compound & system & theory & remark & a_iso(⁹¹Zr) [MHz] \\
\hline
baddeleyite (zirconia) & germanium replacing zirconium complexed with nitrogen replacing oxygen, charge 0, spin 1/2, on the O site with 3 Zr at a mean 2.09 Å, about C1 symmetry, nucleus: Zr with 6 O at 2.03 to 2.27 Å and 1 N at 2.28 Å, 2.28 Å from the atom with the most spin & r²SCAN on HSE06 geometries & this charge is never the stable one; the isotropic part is numerically unsure by about 3 MHz; the isotropic part lacks core polarization; in a test radical the isotropic part was over 25% off the all-electron value & 15.0 \\